tetragonal Al<sub>2</sub>CuRh (P4/mmm) was studied in r2SCAN (remark: without LO-TO splitting), where its top zone-centre optical mode equals 336 cm⁻¹.